DFT results

With LAK ΔSCF on r2SCAN geometries, we obtain for an O atom (neighbours Zn at 1.91 Å (which has 4 O), Zn at 2.01 Å (5 O), In at 2.18 Å (5 O), In at 2.32 Å (6 O); 1.87 Å from the defect) at an O vacancy holding one H (charge +1; as H on metal; the missing O was bonded to 1 In, 1 Ga and 1 Zn; nearest metals In at 1.9 Å, Ga at 2.3 Å, Zn at 2.4 Å, In at 2.8 Å and In at 3.4 Å) in amorphous InGaZnO4 (remark: not checked against measurements; a learned potential made the glass; without the cell's charged background, about 0.2 eV higher per unit of positive charge) an EB(O 1s) − ⟨EB(O 1s, defect-free film)⟩ of 0.22 eV. With PBEsol ΔSCF on r2SCAN+rVV10 geometries, we obtain for a C atom (in a molecule with no bond to the surface; bonded to 2 C; one of 2 alike) of intact adsorbed 3-hexyne on amorphous SiO₂ surface at a coverage of 4.1 OH per nm² (surface coverage 0.69 nm⁻²) (remark: not checked against measurements; one small patch, and a learned potential made the glass; the surface is metastable, as it has a lower form) a core-level C 1s binding-energy shift (relative to C bonded to 2 C in gaseous hexyne) of 0.53 eV. With harmonic transition-state theory on optB88-vdW//rev-vdW-DF2, we obtain for scission of surface-bound Si(CH₃)₂(OH) into surface-bound Si(CH₃)(OH) and CH₃ on Ru(0001) (remark: the same calculation in rev-vdW-DF2 missed its lab check on barriers) a log₁₀ of the forward rate constant kf (s⁻¹) at 200 °C of 9.6, a log₁₀ of the forward rate constant kf (s⁻¹) at 300 °C of 10.1, a log₁₀ of the forward rate constant kf (s⁻¹) at 400 °C of 10.5 and a log10 of the site-normalized backward rate constant in s⁻¹ at unit coverages, 300 °C of 7.0. Calculations on the elementary step AlH₂(acac)* → AlH₂* + acac* over the Mo(110) slab (acac: acetylacetonate) with harmonic transition-state theory on RPBE//rev-vdW-DF2 (remark: DFT didn't follow the whole path) yield a log₁₀ of the forward rate constant kf (s⁻¹) at 200 °C of 10.4, a log₁₀ of the forward rate constant kf (s⁻¹) at 300 °C of 10.9, a log₁₀ of the forward rate constant kf (s⁻¹) at 400 °C of 11.2, a log10 of the site-normalized backward rate constant in s⁻¹ at unit coverages, 300 °C of 9.7 and a log10 of the reactive sticking probability at 300 °C of 0.0. With rev-vdW-DF2, we obtain for the band of the Mo-Cl stretch of Cl bonded to Mo (mixed with the skeletal bend at Hf bonded to seven O; 2 modes per cell) at the reacting site after the step O-H* + MoO2Cl2 → O-MoO2Cl* + HCl on hydroxylated monoclinic HfO2(-111), with 2.3 terminal OH and 2.3 bridging OH per nm² (1.3 nm² cell) (remark: the product may have lower forms) an average interatomic distance in the bonds that stretch of 2.274 Å. With transition-state theory on ωB97M-V//r2SCAN+rVV10, we obtain for the reaction Cl* + SiH3Cl → H* + SiH2Cl2 on Si(100)-2×1:Cl, with a single Cl on every dimer atom (1.18 nm² periodic slab, gas held at 10 Pa) (remark: r2SCAN+rVV10 missed its lab check on sticking probabilities) a common logarithm of the net per-site reaction rate in s⁻¹ at 150 °C, competition from other reactions ignored of -15.7, a common logarithm of the net per-site reaction rate in s⁻¹ at 250 °C, competition from other reactions ignored of -12.6, a common logarithm of the net per-site reaction rate in s⁻¹ at 350 °C, competition from other reactions ignored of -10.5 and a common logarithm of the net per-site reaction rate in s⁻¹ at 450 °C, competition from other reactions ignored of -8.9. With HSE06 ΔSCF on r2SCAN+rVV10 geometries, we obtain for a Cl atom (bonded to Si; accepting an H bond from O) of intact adsorbed SiH2Cl2 on amorphous Al₂O₃ surface at a coverage of 7.2 OH per nm² (surface coverage 0.90 nm⁻²) (remark: not checked against measurements; one small patch, and a learned potential made the glass; the surface is metastable, as it has a lower form; a bond of the surface opens) a Cl 2p3/2 binding energy shift relative to Cl bonded to Si in gas-phase SiH₂Cl₂ of -1.61 eV. With harmonic transition-state theory on RPBE//rev-vdW-DF2, we obtain for hydrogen transfer from adsorbed SiH₂N(C(CH₃)(NCH₃))(CH₃) to the Ni(111) surface leaving adsorbed SiHN(C(CH₃)(NCH₃))(CH₃) a log₁₀ of the forward rate constant kf (s⁻¹) at 200 °C of 8.4, a log₁₀ of the forward rate constant kf (s⁻¹) at 300 °C of 9.1, a log₁₀ of the forward rate constant kf (s⁻¹) at 400 °C of 9.6 and a log10 of the site-normalized backward rate constant in s⁻¹ at unit coverages, 300 °C of 6.7.